Crystal; Space group; System; Method; Remark; Result
single adatom of W on Cu(100) with one quarter of its top-layer sites taken by Ge; -; -; RPBE; "the same calculation in r2SCAN+rVV10 missed its lab check on metal adatoms; the adatom is metastable, as it's lower once it enters or rearranges the surface; functionals disagree on its spin; the added element's arrangement is assumed"; E_ads (vs. isolated atom, negative = bound) -2.915 eV
PH3/a-HfO2, clean amorphous surface; -; coverage 0.84 per nm², intact; ωB97M-V//r2SCAN+rVV10; "not checked against measurements; one small patch, and a learned potential made the glass"; adsorbate binding energy E_b (more negative = stronger binding) -1.11 eV
Si(110) with a monolayer of F (one on each outermost Si atom); -; "etch step (*Si)SiF3 + H2O(g) → *SiH + SiF3(OH)(g) (H2O breaking the last Si-Si back bond; once the site has reacted with 2 F2), 1.25 nm² cell"; HSE06-D3(BJ)//r2SCAN+rVV10 with a ωB97M-V cluster correction; r2SCAN+rVV10 missed its lab check on barriers; "activation energy from the adsorbed state 0.89 eV; ΔE‡ measured from the separated reactants 0.66 eV"
amorphous Ga2O3; -; "Ga atom (neighbours O at 1.84, 1.84, 1.89, 2.00 and 2.11 Å; nearest metal Ga at 2.96 Å), defect-free, quenched sample 7"; LAK ΔSCF on r2SCAN geometries; "not checked against measurements; a learned potential made the glass"; ΔBE(Ga 2p) relative to the Ga mean in the defect-free film 0.05 eV
a shorted capacitor of wurtzite AlN (0001) between Ti-ended TiN(111) electrodes; -; 8 cation planes thick, rock-salt TiN strained to fit the film, abrupt single-domain model, with 1 N added for each outermost cation at its top interface, polarized away from the top interface; r2SCAN+rVV10; "the same calculation in HSE06 missed its lab check; an electrode reconstructed"; "E_C − E_F at the interface that the polarisation points away from 3.84 eV; E_C − E_F at the interface that the polarisation points towards 2.64 eV; p-type SBH (polarization away from the interface) 1.05 eV; hole injection barrier at the electrode to which the polarization points 2.25 eV"
β-Si3N4(10-10) with 4.5 NH2 and 4.5 NH per nm²; -; etch step (*N)3Si(NH2) + HF(g) + H2O(g) → (*N)3SiF + H2O(g) + NH3(g) (HF replacing NH2, with H2O as the proton's relay), 1.32 nm² cell; rev-vdW-DF2//r2SCAN+rVV10; not checked against measurements; "reaction energy from separated reactants to separated products -0.87 eV; E(separated products) − E(separated reactants) at the best site found -1.03 eV; ΔE (separated reactants → adsorbed products) -1.92 eV"
freestanding AlN thin film with (100) surfaces and 8 cation layers derived from the Fm-3m rocksalt structure; -; 2×2 cell, with 2 H2O taken up on each face per 32 Å² cell; PBEsol on r2SCAN+rVV10 geometries; not checked against measurements; relative energy of the parent bulk structure with respect to wurtzite (P63mc) 207.2 meV per cation
RhAl; Pm-3m; Ar trapped at a vacancy of Rh, Ar next to 8 Al and 6 Rh; r2SCAN meta-GGA; "not checked against measurements; the small cell strains the interstitial, raising its energy"; "binding energy of interstitial argon to the vacancy excluding ZPE (positive for attraction) 6.19 eV; interstitial Ar–vacancy binding energy including zero-point energy (positive = attractive) 6.21 eV"
amorphous SiO2 surface carrying 4.1 × 10¹⁴ OH/cm²; -; "band of the twist of CH2 bonded to two C (mixed with the C-C stretch of CH2 bonded to C and N; rock of CH2 bonded to C and N; the lower in wavenumber of 2 such; one mode per cell) at the reacting site after the step O-H* + SiMe3(NC4H8) → O-SiMe2(NC4H8)* + CH4, 1.5 nm² cell"; r2SCAN+rVV10; "not checked against measurements; one small patch, and a learned potential made the glass; the product may have lower forms"; absolute IR intensity A per cell (E-field perpendicular to the surface) 0.7 km/mol
amorphous In-Ga oxide (In:Ga = 1:5); -; "O atom (bonded to 3 Ga; 2.52 Å from the defect) at an O vacancy holding one H (charge -1; as H on metal; the missing O was bonded to 1 In and 2 Ga; nearest metals Ga at 1.3 Å, Ga at 1.8 Å, In at 2.4 Å, Ga at 3.1 Å and Ga at 3.6 Å)"; r2SCAN meta-GGA; "such values missed their lab check; a learned potential made the glass; the structure isn't a minimum in HSE06; it may ionize in a larger cell; metals trap two of the electrons, and in HSE06 such forms are almost never as stable as charge +1"; "electric quadrupole coupling constant C_Q of the O-17 nucleus 4.29 MHz; electric-field-gradient (EFG) asymmetry η 0.39"
subsurface interstitial F under the Si-terminated PtSi(011) surface; -; axes b < a < c, the most weakly bound atom of an adsorbed layer of 5.1 F atoms/nm² (4 per cell), with the others left on the surface, most stable site up to 2.37 Å deep; rev-vdW-DF2; -; "maximum host displacement Δr_max due to all F atoms in the cell 1.02 Å; lattice distortion energy of the host per cell, induced by all F atoms together 1.48 eV"
amorphous In-Ga mixed oxide with a molar In-to-Ga ratio of 2:1; -; "Ga atom (bonded to 5 O; 3.17 Å from the defect) at interstitial H (charge -1; as H on metal; nearest metals In at 2.0 Å, In at 2.0 Å, Ga at 3.0 Å, Ga at 3.2 Å and In at 3.5 Å)"; r2SCAN meta-GGA; "such values missed their lab check; a learned potential made the glass; usually not the lowest form at this charge; includes a lasting rearrangement of the glass; the sign means little, as η is near 1"; "C_Q (e²qQ/h) of ⁷¹Ga -15.7 MHz; electric-field-gradient (EFG) asymmetry η 0.97"